Calculated properties

| compound | symmetry | system | theory | result |
|---|---|---|---|---|
| Na<sub>2</sub>YScSe<sub>4</sub> | P2/m, monoclinic | - | HSE06 hybrid DFT | calculated widest gap near the Fermi level 2.411 eV; calculated gap between filled and empty levels 2.411 eV |
| orthorhombic SiSe<sub>2</sub> | - | Re<sub>Si</sub>, 1-in-16 replacement | r²SCAN+D3(BJ) | substitution energy 2.9 eV |
| Ca6Au5Cu | Cmmm | - | HSE12s | density of states within about 0.4 eV of the Fermi level 0.582 states/eV per atom |
| Au<sub>4</sub>ZnGe | Fddd, orthorhombic | (010) slab, t<sub>film</sub> = 8.9 Å | HSEsol | work function 5.0 eV |